At the hybrid DFT (HSE06) level, Hf on Si's site near the interface of SiO2 on the polar faces of 4H-SiC (2.5 Å into the amorphous SiO2 from interface 2, the C face, (000-1), of 4H-SiC against SiO2, at a site bonded to 1 C + 3 O) (remark: one site in one model; its rebonding leaves an atom further out short of a bond) shows a total spin magnetisation in charge state +2 of 0.00 μ_B, a nearest-neighbour distance of the Hf atom (Hf–O), q = +2 of 1.903 Å and a q_IAO(Hf), charge state +2 of 1.70 e.

According to rev-vdW-DF2 on r²SCAN+rVV10 geometries, one H2 molecule on free-standing monolayer 1H-MoS2 with a vacancy of one Mo and all its six S neighbours (in its physisorption well) (remark: the molecule can also react with the sheet) has a net magnetic moment of 6 μ_B.

According to HSE06+D3(BJ), an O dangling bond (backed by one Si) with added H near the interface of amorphous SiO2 on monolayer MoS2 (0.7 Å into the amorphous SiO2 from interface 2) (remark: one site in one model) has a total spin magnetisation in charge state 0 of 0.00 μ_B.

At the HSE06-D3(BJ) on r²SCAN+rVV10 geometries level, one F atom interacting with a free-standing 1H-WSe2 monolayer containing one V_Se on its top face (where it lands from above) shows a net magnetic moment of 1 μ_B and a calculated zone-center energy gap in a periodic sheet of 80 atoms of 1.50 eV.

At the hybrid DFT (HSE06) level, a near-interface V_Ga for Si3N4 on polar-face Al0.25Ga0.75N (5.8 Å into the Al0.25Ga0.75N from interface 1, the metal face, (0001), of Al0.25Ga0.75N against Si3N4, at a site bonded to 4 N) (remark: one site in one model; the defect moves or rebonds away from this site) shows a total spin magnetisation in charge state +3 of 0.00 μ_B and a minimum N–N distance across the vacancy (q = +3) of 1.27 Å.

At the hybrid DFT (HSE06) level, a missing oxygen atom near the interface of o-HfO2(100) on a-SiO2 (4.5 Å into the orthorhombic HfO2 from interface 1, at a site bonded to 3 Hf) (remark: one site in one model) shows a total spin magnetisation in charge state -1 of 1 μ_B, a minimum Hf–Hf distance across the vacancy (q = -1) of 3.40 Å and a Hirshfeld spin on the main spin-bearing atom, Hf, q = -1 of 0.31 μ_B.

According to hybrid DFT (HSE06), interstitial Ga near the interface of amorphous SiO2 on amorphous InGaZnO4 (model 2) (0.9 Å into the amorphous InGaZnO4 from interface 2, bonded to 5 O at charge +3, bonded to 3 O + 1 Si at charge +1) (remark: one site in one model; its depth differs with its charge) has a total spin magnetisation in charge state +2 of 1 μ_B, a nearest-neighbour distance of the Ga atom (Ga–O), q = +2 of 1.840 Å, a q_IAO(Ga), charge state +2 of 0.76 e and a Hirshfeld spin on the main spin-bearing atom, Ga, q = +2 of 0.34 μ_B.

According to hybrid DFT (HSE06), a Si vacancy with added 4 H near the interface of Si3N4 on Si(001) (3.8 Å into the Si from interface 1) (remark: one site in one model) has a total spin magnetisation in charge state 0 of 0.00 μ_B.

According to r²SCAN+rVV10, one H2 molecule on free-standing monolayer 1H-MoTe2 with one Te vacancy in the upper face (dissociated and chemisorbed) (remark: one such state, which may not be the lowest) has a net magnetic moment of 0.00 μ_B.

According to hybrid DFT (HSE06), C on an outer site of N in free-standing monolayer WSi2N4 (remark: a carrier spreads over the cell; such sites, shapes and spins missed their lab check) has a μ_spin, net, at charge 0 of 1 μ_B, a d(C–Si) to the nearest neighbour at q = 0 of 1.76 Å and a Bader partial charge on the C atom, cell charge 0 of -2.82 e.

At the hybrid DFT (HSE06) level, defect complex V_O + 2 H near the heterointerface of an amorphous HfO2 film on amorphous InGa3Zn2O8 (0.7 Å into the amorphous InGa3Zn2O8 from interface 1) (remark: one site in one model; the passivant doesn't stay bonded at the defect) shows a total spin magnetisation in charge state +3 of 1 μ_B and a Hirshfeld spin on the main spin-bearing atom, Ga, q = +3 of 0.34 μ_B.

At the rev-vdW-DF2 on r²SCAN+rVV10 geometries level, one C atom on free-standing monolayer h-BN with a Stone-Wales defect (the relaxed defect's two sides differ, and one is called the upper, at its deepest site) (remark: bonds of the sheet break open; new bonds form within the sheet; the atom heals the defect; a lower state that displaces an atom of the sheet isn't counted) shows a net magnetic moment of 2 μ_B.